Q: What does DFT-r2SCAN give for Ga5Bi3O12 (space group Ia-3d)?
A: The atomic volume is 12.3 Å3/atom.

Q: What does DFT-r2SCAN give for PbAs2O6 (space group P-31m)?
A: The calculated density is 6.57 g/cc, the energy above the convex hull of competing phases is -67 meV atom⁻¹ and the cohesive energy is 4.24 eV atom⁻¹.
Experiment gives PbAs2O6 (P-31m) a density of 6.42 g/cm³ (288 K).